Calculated properties

Compound  Symmetry  Functional  States at the Fermi level [per eV per atom]
monoclinic YNi<sub>3</sub>Cu<sub>9</sub>  #12  DFT-r2SCAN  0.45
orthorhombic Y<sub>7</sub>Rh<sub>20</sub>B<sub>14</sub>  #69  DFT-r2SCAN  0.35